First-principles data

polar orthorhombic (Pca21) ZrO2 with Sr on 3.12% of the cation sites and compensating vacancies on 1.56% of the O sites (clamped to the polar phase's (001) plane at +3% biaxial strain, in its own lowest orientation, one quasi-random Zr31SrO63 cell) was studied in r2SCAN+rVV10, where its effective coordination number of strontium equals 6.2, its average first-shell bond length of Sr equals 2.465 Å, its effective coordination number of zirconium equals 6.4, its average first-shell bond length of Zr equals 2.150 Å, its effective coordination number of oxygen equals 3.2 and its average first-shell bond length of O equals 2.152 Å. Within r2SCAN+rVV10, Sr-substituted m-phase HfO2 (P21/c) with a Sr cation fraction of 3.12% and a compensating O-vacancy fraction of 1.56% (in-plane lattice fixed to the polar phase's (111) plane at +2% biaxial strain, most stable orientation of this phase, one Hf31SrO63 special quasirandom structure) is found to have an effective coordination number of strontium of 5.7, an average first-shell bond length of Sr of 2.409 Å, an effective coordination number of hafnium of 6.6, an average first-shell bond length of Hf of 2.121 Å, an effective coordination number of oxygen of 3.3 and an average first-shell bond length of O of 2.121 Å.